DFT results

Compound  System  Functional  IAO-derived charge on the silver atom [e]  Mean intrinsic atomic orbital charge per pyrazole ligand [e]
aqueous [Ag(C3H3N2)2]⁻  linear, singlet, ligand bound by 2 ring N; ligand, in any protonation state: pyrazole  ωB97M-V/SMD//B3LYP-D4 with no outer waters  0.60  -0.80